Calculated properties

At the r2SCAN+rVV10 level, a configurationally random alloy of Sn0.743Sr0.257Te (space group Fm-3m, No. 225) shows a mean nearest neighbour distances (Sn–Te) of 3.20 Å and a mean nearest neighbour distances (Sr–Te) of 3.28 Å.
According to r²SCAN, a configurationally random alloy of Mn0.5Rh0.5Sn2 (space group I4/mcm, No. 140) has a mean nearest neighbour distances (Mn–Mn) of 2.73 Å, a mean nearest neighbour distances (Mn–Rh) of 2.74 Å, a mean nearest neighbour distances (Mn–Sn) of 2.87 Å, a mean nearest neighbour distances (Rh–Rh) of 2.95 Å and a mean nearest neighbour distances (Rh–Sn) of 2.83 Å.
At the r²SCAN level, a configurationally random alloy of Sr0.333Ca0.667Ta2O6 (space group Pnma, No. 62) shows a mean nearest neighbour distances (Sr–O) of 2.56 Å and a mean nearest neighbour distances (Ca–O) of 2.50 Å.
At the r²SCAN level, a configurationally random alloy of Zr0.875Cr0.125O2 (space group P21/c, No. 14) shows a mean nearest neighbour distances (Zr–O) of 2.15 Å and a mean nearest neighbour distances (Cr–O) of 2.05 Å.
At the r²SCAN level, a configurationally random alloy of Co2MnSi0.25Sn0.75 (space group Fm-3m, No. 225) shows a mean nearest neighbour distances (Co–Si) of 2.44 Å and a mean nearest neighbour distances (Co–Sn) of 2.57 Å.
According to r²SCAN, a configurationally random alloy of Pt0.5Rh0.5 (space group Fm-3m, No. 225) has a mean nearest neighbour distances (Pt–Pt) of 2.76 Å, a mean nearest neighbour distances (Pt–Rh) of 2.74 Å and a mean nearest neighbour distances (Rh–Rh) of 2.72 Å.
At the r²SCAN level, a configurationally random alloy of LuHoGe2O7 (space group P41212, No. 92) shows a mean nearest neighbour distances (Lu–O) of 2.29 Å and a mean nearest neighbour distances (Ho–O) of 2.32 Å.
According to r2SCAN+U, a random alloy of Ni0.5Cu0.5WO4 (space group P2/c) has a mean nearest neighbour distances (Ni–O) of 2.07 Å and a mean nearest neighbour distances (Cu–O) of 2.08 Å.
At the r²SCAN level, a configurationally random alloy of InN0.977Sb0.023 (space group P63mc, No. 186) shows a mean nearest neighbour distances (In–N) of 2.17 Å and a mean nearest neighbour distances (In–Sb) of 2.64 Å.
At the r2SCAN+rVV10 level, a configurationally random alloy of AgIn(Te0.9S0.1)2 (space group I-42d, No. 122) shows a mean nearest neighbour distances (Ag–Te) of 2.78 Å, a mean nearest neighbour distances (Ag–S) of 2.54 Å, a mean nearest neighbour distances (In–Te) of 2.80 Å and a mean nearest neighbour distances (In–S) of 2.53 Å.
According to r²SCAN, a random alloy of Cu2Hg0.25Co0.75SnS4 (space group I-42m) has a mean nearest neighbour distances (Hg–S) of 2.54 Å and a mean nearest neighbour distances (Co–S) of 2.29 Å.
According to r2SCAN+U, a configurationally random alloy of Sr2V0.75Cr0.25O4 (space group I4/mmm, No. 139) has a mean nearest neighbour distances (V–O) of 1.92 Å and a mean nearest neighbour distances (Cr–O) of 1.98 Å.